DFT results

| crystal | symmetry | system | functional | remark | result |
|---|---|---|---|---|---|
| Pt3 Zn2 | - | film, in (0001) orientation,, ~11 Å slab cut parallel to {111} of the cubic parent structure, with Ni occupying the outermost Pt sites | LDA+SOC | - | density of states within about 0.2 eV of the Fermi level 0.735 states/eV per atom |
| MnSi2 | - | (001) film, about 15 Å thick, with Sn for the outermost Si | HSE06 hybrid DFT | - | density of states within about 0.2 eV of the Fermi level 0.277 states/eV per atom; spin polarisation near the Fermi level -62.01 %; largest spin moment on one atom 2.789 μB |
| Pd8 Sn1 | #139 | - | DFT (PBEsol) | - | density of states within about 0.2 eV of the Fermi level 1.052 states/eV per atom; shear modulus (Hill average) 52.46 GPa; Young's modulus (Hill average) 144.4 GPa; elastic constant C11 292.8 GPa; elastic constant C12 118.9 GPa; elastic constant C13 173.7 GPa |
| Cr1 Ga1 Ir1 Ru1 | - | film, in (110) orientation,, thickness ~10 Å, Mo replacing the outermost Cr atoms | r2SCAN meta-GGA | - | density of states within about 0.2 eV of the Fermi level 0.423 states/eV per atom; spin polarisation near the Fermi level 25.28 %; largest spin moment on one atom 2.479 μB |
| Hf4GePN2 | P-6m2 | (11-20) surface, 6.6 Å film | r2SCAN+SOC | - | density of states within about 0.2 eV of the Fermi level 0.515 states/eV per atom |
| Ag1 Al3 | #129 | (1 0 1) slab, slab thickness = 11.3 Å | r2SCAN meta-GGA | doubtful | density of states within about 0.2 eV of the Fermi level 0.355 states/eV per atom |
| NbPtCu | - | (11-20) film, about 9 Å thick, with Li for the outermost Cu | DFT (PBEsol) | - | density of states within about 0.2 eV of the Fermi level 0.990 states/eV per atom |
| Sc3Ru2Ni | P4/mmm | (110) surface, 4.5 Å film | DFT (PBEsol) | - | density of states within about 0.2 eV of the Fermi level 0.811 states/eV per atom |
| Ca1 Cu1 Sb1 | #194 | - | PBEsol+D3 | - | density of states within about 0.2 eV of the Fermi level 0.162 states/eV per atom |
| Ni3 Pt1 | #139 | - | r2SCAN+rVV10 | - | density of states within about 0.2 eV of the Fermi level 1.177 states/eV per atom; spin polarisation near the Fermi level -79.36 %; largest spin moment on one atom 0.868 μB |
| Au1 In1 Y1 | #189 | - | HSE06 hybrid DFT | doubtful | density of states within about 0.2 eV of the Fermi level 0.283 states/eV per atom |
| Ni2 Sc2 Si1 | #15 | (0 1 0) slab, slab thickness = 10.0 Å | HSE06 hybrid DFT | - | density of states within about 0.2 eV of the Fermi level 0.466 states/eV per atom |